Calculated properties

gas-phase dissociation SiMe3(NHtBu) → SiMe3 + NHtBu / r2SCAN-D4//ωB97X-D3(BJ) (remark: not checked against measurements) / bond dissociation energy D_0: 4.02 eV
gas-phase dissociation AlMe2(SiMe3) → AlMe(SiMe3) + CH3 / B2GP-PLYP-D3(BJ)//ωB97X-D3(BJ) (remark: not checked against measurements) / bond dissociation energy D_0: 3.33 eV
the gas-phase dissociation Zr(NMe2)(OH)3 → Zr(NMe2)(OH)2 + OH / B2GP-PLYP-D3(BJ)//ωB97X-D3(BJ) (remark: not checked against measurements) / bond dissociation energy D_0: 5.35 eV
gas-phase dissociation BMe2Et → BMe2 + C2H5 / B2GP-PLYP-D3(BJ)//ωB97X-D3(BJ) (remark: not checked against measurements) / bond dissociation energy D_0: 4.16 eV
the gas-phase dissociation pyrazole → C3H3N2 (SMILES C1=C[N]N=C1) + H / B2GP-PLYP-D3(BJ)//ωB97X-D3(BJ) (remark: not checked against measurements) / bond dissociation energy D_0: 4.66 eV
the gas-phase dissociation AsH2(SMe) → AsH2 + SMe / B2GP-PLYP-D3(BJ)//ωB97X-D3(BJ) (remark: not checked against measurements) / bond dissociation energy D_0: 2.41 eV
gas-phase dissociation MeC≡CMe → CH3CC + CH3, parent molecule: 2-butyne / r2SCAN-D4//ωB97X-D3(BJ) (remark: not checked against measurements) / bond dissociation energy D_0: 5.14 eV
gas-phase dissociation SnMe3(OCH2CF3) → SnMe3 + OCH2CF3 / B2GP-PLYP-D3(BJ)//ωB97X-D3(BJ) (remark: not checked against measurements) / bond dissociation energy D_0: 3.81 eV
gas-phase dissociation NiCpF → NiCp + F / PBE0-D3(BJ)//ωB97X-D3(BJ) (remark: not checked against measurements) / bond dissociation energy D_0: 5.16 eV
gas-phase dissociation Pd(acac)2 → Pd(acac) + acac, acac: acetylacetonato / ωB97M-V//ωB97X-D3(BJ) (remark: not checked against measurements) / bond dissociation energy D_0: 3.32 eV
gas-phase dissociation RhCp(CO)(PF3) → RhCp(CO) + PF3 / PBE0-D3(BJ)//ωB97X-D3(BJ) (remark: not checked against measurements; a ground state's spin is unsure) / bond dissociation energy D_0: 2.45 eV
gas-phase dissociation AsCl2(NEt2) → AsCl2 + NEt2 / ωB97M-V//ωB97X-D3(BJ) (remark: not checked against measurements) / bond dissociation energy D_0: 2.52 eV
gas-phase dissociation SiEtCl3 → SiCl3 + C2H5 / CCSD(T)//ωB97X-D3(BJ) (remark: not checked against measurements) / bond dissociation energy D_0: 3.91 eV
the gas-phase dissociation BCl2(dmp) → BCl(dmp) + Cl, dmp: 3-dimethylaminopropyl / ωB97M-V//ωB97X-D3(BJ) (remark: not checked against measurements) / bond dissociation energy D_0: 5.19 eV
reaction MoF4(OH)(g) → MoF3(OH)(g) + F(g) / ωB97M-V//ωB97X-D3(BJ) (remark: not checked against measurements) / bond dissociation energy D_0: 4.24 eV
gas-phase dissociation SnMe3(OMe) → SnMe2(OMe) + CH3 / r2SCAN-D4//ωB97X-D3(BJ) (remark: not checked against measurements) / bond dissociation energy D_0: 2.61 eV